Simulation summary

## monoclinic Nb₄TaSe₂S₂ (space group #12)
DFT-PBEsol results
lowest optical phonon at the zone centre (negative if imaginary): 110.8 cm⁻¹

## Mg4Bi2N (space group I4/mmm)
DFT-PBEsol results
lowest optical phonon at the zone centre (negative if imaginary): 54.42 cm⁻¹

## triclinic SrCl₄ (space group #2)
DFT-PBEsol results
lowest optical phonon at the zone centre (negative if imaginary): 40.83 cm⁻¹
mean electronic relative permittivity: 3.569
long-wavelength refractive index (mean over directions): 1.889

## tetragonal Y₅P₄S (space group #87)
DFT-PBEsol results
lowest optical phonon at the zone centre (negative if imaginary): 122.7 cm⁻¹

## tetragonal ZnCu₂Au (space group #119)
MACE-MPA-0 (machine-learned potential) results
lowest optical phonon at the zone centre (negative if imaginary): 87.53 cm⁻¹

## rhombohedral ordered In₀.₈Ga₀.₂As (space group #160)
DFT-PBEsol results
lowest optical phonon at the zone centre (negative if imaginary): 31.53 cm⁻¹

## monoclinic Sb₂SSeTe (space group #12)
MACE-MPA-0+D3(BJ) (machine-learned potential) results
lowest optical phonon at the zone centre (negative if imaginary): 48.31 cm⁻¹

## tetragonal PdPt₄Fe (space group #123)
MACE-MPA-0 (machine-learned potential) results
lowest optical phonon at the zone centre (negative if imaginary): 55.98 cm⁻¹

## double perovskite CuIrSr₂O₆
SevenNet-0 (machine-learned potential) results
remark: not the ground state; doubtful: it relaxed to a cell whose proportions differ from the given one's by over 8%
lowest optical phonon at the zone centre (negative if imaginary): 109.8 cm⁻¹

## hexagonal GaHf₆P₂ (space group #189)
DFT-PBEsol results
lowest optical phonon at the zone centre (negative if imaginary): 89.97 cm⁻¹

## orthorhombic HgCu₂SiS₂Se₂ (space group #42)
PET-OMAD-S (machine-learned potential) results
lowest optical phonon at the zone centre (negative if imaginary): 35.21 cm⁻¹

## trigonal PdLiRbF₆ (space group #149)
DFT-PBEsol results
lowest optical phonon at the zone centre (negative if imaginary): 62.40 cm⁻¹

## cubic AlCr₄Te₈ (space group #216)
MACE-MPA-0 (machine-learned potential) results
lowest optical phonon at the zone centre (negative if imaginary): 54.80 cm⁻¹

## orthorhombic VRb₂Cl₃F (space group #71)
DFT-PBEsol results
remark: not the ground state
lowest optical phonon at the zone centre (negative if imaginary): 45.57 cm⁻¹

## YNiAu (space group P21/c)
MACE-MPA-0 (machine-learned potential) results
lowest optical phonon at the zone centre (negative if imaginary): 57.41 cm⁻¹

## rhombohedral SnCdPb₂Se₄ (space group #160)
DFT-PBEsol results
lowest optical phonon at the zone centre (negative if imaginary): 44.21 cm⁻¹